Crystal & Symmetry & Case & Functional & Remark & Result \\
\hline
MgZn2O3 & Imm2 & - & r2SCAN meta-GGA & signs depend on the cell's orientation & Pockels coefficient (r42) -2.15 pm/V; Pockels coefficient (r51) 2.14 pm/V; Pockels coefficient (r23) -2.14 pm/V; Pockels coefficient (r13) 1.87 pm/V; Pockels coefficient (r33) 0.09 pm/V \\
Ti3ZnO & Cmcm & - & r2SCAN meta-GGA & - & plasma energy (a) 4.8 eV; plasma energy (b) 2.0 eV; plasma energy (c) 2.6 eV \\
Ti6CN & P-31c & - & r2SCAN meta-GGA & - & superconducting gap 1.6 meV; gap spread 18 %; London penetration depth 150 nm; coherence length 9.8 nm; Sommerfeld coefficient with phonon enhancement 30 mJ/(K² mol of formula units); states of both spins at Fermi level 0.86 per eV per atom \\
gallium arsenide & - & - & r2SCAN meta-GGA & - & mean phonon frequency (Ga) 176 cm-1; mean phonon frequency (As) 187 cm-1 \\
NaZnP (sodium zinc phosphide) & P4/nmm & - & r2SCAN meta-GGA & - & vibrational free energy (50 K) 32 meV/atom; vibrational free energy (100 K) 29 meV/atom; vibrational free energy (200 K) 12 meV/atom; vibrational free energy (298 K) -17 meV/atom; vibrational free energy (600 K) -146 meV/atom; vibrational free energy (1000 K) -377 meV/atom \\
Rb8I4Br3Cl & R-3m & - & r2SCAN+rVV10 & - & rms displacement at 298 K (Cl, c) 0.186 Å; rms displacement at 298 K (Cl, perpendicular to c) 0.185 Å \\
Cd₂TeSe & P4̄m2 & holes & r2SCAN+SOC & The undoped crystal's own electrons and holes change the coefficient by 10 μV/K or more up to 10¹⁸ per cm³ at 900 K, and the second set's often at heavier doping and lower temperature too. Those values hang on the gap, and on giving electrons and holes the same relaxation time. r2SCAN usually makes a gap too narrow. HSE06 gives these bands a gap of 1.11 eV & Seebeck coefficient at 900 K (doping 1e+18 per cm³) 468 μV/K; Seebeck coefficient at 900 K (doping 1e+19 per cm³) 445 μV/K; Seebeck coefficient at 900 K (doping 1e+20 per cm³) 259 μV/K; Seebeck coefficient at 900 K (doping 1e+21 per cm³) 115 μV/K \\
SrIn₂P₂ (strontium indium phosphide) & P6₃/mmc & - & r2SCAN+rVV10 & - & mean phonon frequency (Sr) 118 cm-1; mean phonon frequency (In) 115 cm-1; mean phonon frequency (P) 257 cm-1 \\
NaSr₃NbO₆ (sodium strontium niobium oxide) & R3̄c & - & r2SCAN meta-GGA & - & theoretical least direct gap 3.90 eV \\
rhenium dioxide trifluoride & P2₁/c & electrons & r2SCAN+SOC & The electrons are so heavy that they may hop rather than move in bands, which the calculation assumes & Seebeck coefficient at 300 K (doping 1e+18 per cm³) -803 μV/K; Seebeck coefficient at 300 K (doping 1e+19 per cm³) -605 μV/K; Seebeck coefficient at 300 K (doping 1e+20 per cm³) -406 μV/K; Seebeck coefficient at 300 K (doping 1e+21 per cm³) -207 μV/K \\
intermetallic Li₃CeBi₂ & P3̄m1 & - & HSE06 hybrid DFT & - & electronic permittivity 14.2; refractive index 3.77; birefringence 0.019; reflectance below the gap 0.338; electronic polarisability 28.3 Å³ per formula unit \\
Sr₆Mg₇H₂₆ (strontium magnesium hydride) & C2/m & electrons & r2SCAN+SOC & - & Seebeck coefficient at 900 K (doping 1e+18 per cm³) -669 μV/K; Seebeck coefficient at 900 K (doping 1e+19 per cm³) -470 μV/K; Seebeck coefficient at 900 K (doping 1e+20 per cm³) -272 μV/K; Seebeck coefficient at 900 K (doping 1e+21 per cm³) -87 μV/K \\
SrScIrO₆ (strontium scandium iridium oxide) & P312 & - & r2SCAN meta-GGA & - & mean on site force constant (Sr) 86 N/m; mean on site force constant (Sc) 191 N/m; mean on site force constant (Ir) 769 N/m; mean on site force constant (O) 193 N/m \\
La2MnO2Se2 & Cmc21 & - & r2SCAN and HSE06 & - & electronic permittivity 5.85; ionic permittivity 15.4; refractive index 2.42; birefringence 0.091; reflectance below the gap 0.172; electronic polarisability 21.5 Å³ per formula unit \\
Fe2SeS & P4mm & - & HSE06 hybrid DFT & - & electronic permittivity 11.5; refractive index 3.39; birefringence 1.672; reflectance below the gap 0.296; electronic polarisability 14.6 Å³ per formula unit \\
MgGaAlTe₂Se₂ & C2 & - & r2SCAN+rVV10 and r2SCAN & - & elastic constant (C11) 74.3 GPa; elastic constant (C12) 31.2 GPa; elastic constant (C13) 14.6 GPa; elastic constant (C22) 47.5 GPa; elastic constant (C23) 30.0 GPa; elastic constant (C33) 56.8 GPa \\
MgNiP₂O₇ & C2 & - & PBEsol+U & - & elastic constant (C44) 100 GPa; elastic constant (C55) 71.0 GPa; elastic constant (C66) 37.9 GPa; elastic constant (C15) 11.4 GPa; elastic constant (C25) 17.8 GPa; elastic constant (C35) 12.1 GPa \\
Ba₂TiVS₆ (barium titanium vanadium sulfide) & P3̄m1 & - & r2SCAN meta-GGA & has imaginary modes; may be too low, without LO-TO splitting & highest phonon frequency 395 cm-1 \\
Lu2O2S & P-3m1 & - & r2SCAN meta-GGA & - & highest mode slope 3.1 cm-1/GPa; highest mode Gruneisen parameter 0.85; least Gruneisen parameter of modes from 50 cm-1 0.8; bulk modulus 137 GPa \\
Ag₂AlBO₄ & I4̄ & holes & r2SCAN+SOC & The undoped crystal's own electrons and holes change the coefficient by 10 μV/K or more up to 10¹⁸ per cm³ at 900 K, and the second set's often at heavier doping and lower temperature too. Those values hang on the gap, and on giving electrons and holes the same relaxation time. r2SCAN usually makes a gap too narrow. HSE06 gives these bands a gap of 2.44 eV; The holes are so heavy that they may hop rather than move in bands, which the calculation assumes & Seebeck coefficient at 900 K (doping 1e+18 per cm³) 433 μV/K; Seebeck coefficient at 900 K (doping 1e+19 per cm³) 683 μV/K; Seebeck coefficient at 900 K (doping 1e+20 per cm³) 491 μV/K; Seebeck coefficient at 900 K (doping 1e+21 per cm³) 292 μV/K \\
Sr₂ZrO₄ (strontium zirconium oxide) & Pbam & electrons & r2SCAN+SOC & - & Seebeck coefficient at 900 K (doping 1e+18 per cm³) -622 μV/K; Seebeck coefficient at 900 K (doping 1e+19 per cm³) -424 μV/K; Seebeck coefficient at 900 K (doping 1e+20 per cm³) -234 μV/K; Seebeck coefficient at 900 K (doping 1e+21 per cm³) -90 μV/K \\
double perovskite barium erbium niobate & - & - & HSE06 hybrid DFT & - & electronic permittivity 4.22; refractive index 2.05; birefringence 0.000; reflectance below the gap 0.119; electronic polarisability 18.4 Å³ per formula unit \\
VP₂O₇ & Fdd2 & - & r2SCAN+U and HSE06 & - & elastic constant (C44) 27.1 GPa; elastic constant (C55) 39.9 GPa; elastic constant (C66) 46.4 GPa \\
RaGaSiH & P3m1 & - & r2SCAN meta-GGA & - & band edge's slope at 300 K (conduction edge at a fixed lattice) -0.12 meV/K; band edge's zero point shift (conduction edge at a fixed lattice) -23 meV; band edge's shift at 300 K (conduction edge at a fixed lattice) -49 meV \\